[r2SCAN] stetindite (CeSiO4), (100) face, slab thickness = 10.5 Å: computed Eg = 1.60 eV
[HSE06] Sc5Ru4Ga in P4/mmm: computed Eg = 0.00 eV
[PBEsol] PbGe4S2Te3 in Cm: computed Eg = 0.34 eV
[HSEsol+SOC] BaSrRhGe in R3m, (11-20) face, slab thickness = 8.6 Å: computed Eg = 0.00 eV
[HSE06] HgZn4Se2Te3 in R3m, (11-20) surface, 6.3 Å film: computed Eg = 2.30 eV
[HISS] InAuAs2 in C2/m: computed Eg = 0.00 eV
[PBEsol+D3] CsClF6 in R-3m: computed Eg = 3.13 eV
[LDA] AgTlS in Pnma, (010) face, slab thickness = 4.3 Å: computed Eg = 1.64 eV